{"formula": "Br5K2NORu", "sg": "Pnma", "xc": "r2SCAN+rVV10", "average partial charge on potassium by Bader partitioning [e]": 0.87, "average partial charge on ruthenium by Bader partitioning [e]": 1.15, "average partial charge on oxygen by Bader partitioning [e]": -0.38, "average partial charge on nitrogen by Bader partitioning [e]": 0.20, "average partial charge on bromine by Bader partitioning [e]": -0.54}